Simulation summary

Tc₂Al₃ (P-3m1) was studied in r2SCAN, where its density equals 5.58 g/cm^3, its cohesive energy equals 4.84 eV atom⁻¹ and its N(EF) equals 0.787 per eV per atom. As measured, Tc2Al3 (P-3m1) has a density of 6.022 g/cm³ (X-ray).
ZrIrTe (P4/nmm) was studied in r2SCAN+rVV10, where its density equals 10.63 g/cm^3, its cohesive energy equals 6.12 eV atom⁻¹ and its N(EF) equals 0.354 per eV per atom.
chromium(III) carbodiimide (R-3c) was studied in r2SCAN, where its density equals 3.05 g/cm^3, its E_compound − E_competing phases equals 51 meV/atom and its cohesive energy equals 5.59 eV atom⁻¹.
Within r2SCAN, U2Mn3FeGe4 (P4/nmm) is found to have a density of 9.08 g/cm^3, an E_compound − E_competing phases of 19 meV/atom, a cohesive energy of 4.43 eV atom⁻¹ and a N(EF) of 0.61 per eV per atom.
TlYZr₃S₈ (R-3m) was studied in r2SCAN+rVV10, where its density equals 3.70 g/cm^3, its E_compound − E_competing phases equals 33 meV/atom and its cohesive energy equals 5.54 eV atom⁻¹.
Within r2SCAN+rVV10, YBiO₂I₂ (P4mm) is found to have a density of 6.72 g/cm^3, an E_compound − E_competing phases of 20 meV/atom and a cohesive energy of 4.65 eV atom⁻¹.
LaLuAg₂Au₂ (Imm2) was studied in r2SCAN, where its density equals 11.40 g/cm^3, its cohesive energy equals 4.02 eV atom⁻¹ and its N(EF) equals 0.58 per eV per atom.
BOBr (P6₃/m) was studied in r2SCAN, where its density equals 2.69 g/cm^3, its E_compound − E_competing phases equals 24 meV/atom and its cohesive energy equals 5.10 eV atom⁻¹.
CsLi₂TlCl₄ (I422) was studied in r2SCAN, where its density equals 3.87 g/cm^3, its E_compound − E_competing phases equals 72 meV/atom and its cohesive energy equals 3.22 eV atom⁻¹.
BaNb2O6 (P4/mmm) was studied in r2SCAN, where its density equals 5.45 g/cm^3, its E_compound − E_competing phases equals 68 meV/atom and its cohesive energy equals 6.60 eV atom⁻¹. Measurements on BaNb2O6 (orthorhombic) find a density of 5.44 g/cm³ (298 K).
La₂NiMn₅O₁₂ (Immm) was studied in r2SCAN, where its density equals 6.09 g/cm^3, its E_compound − E_competing phases equals 84 meV/atom, its cohesive energy equals 5.53 eV atom⁻¹ and its N(EF) equals 0.11 per eV per atom.
Within r2SCAN, TiCuGe (Pnma) is found to have a density of 7.09 g/cm^3, an E_compound − E_competing phases of 22 meV/atom, a cohesive energy of 4.61 eV atom⁻¹ and a N(EF) of 0.59 per eV per atom.
Within r2SCAN, ThSbN (I4₁/amd) is found to have a density of 8.78 g/cm^3, a cohesive energy of 5.80 eV atom⁻¹ and a N(EF) of 0.45 per eV per atom.
Within r2SCAN, Lu₂ThWO₈ (I-4) is found to have a density of 9.53 g/cm^3, an E_compound − E_competing phases of 81 meV/atom and a cohesive energy of 7.20 eV atom⁻¹.
Within r2SCAN, ReTcO₄ (P2/c) is found to have a density of 9.33 g/cm^3, a cohesive energy of 5.86 eV atom⁻¹ and a N(EF) of 0.086 per eV per atom.
sodium bromate (P2₁3) was studied in r2SCAN, where its density equals 3.38 g/cm^3, its E_compound − E_competing phases equals 127 meV/atom and its cohesive energy equals 2.80 eV atom⁻¹. Experiment gives it a density of 3.339 g/cm³.